- monoclinic Cd2CaCs2S4 (010) surface [C2/m, monoclinic], 8.4 Å film: hybrid DFT (HSE06) calculated smallest direct gap 2.407 eV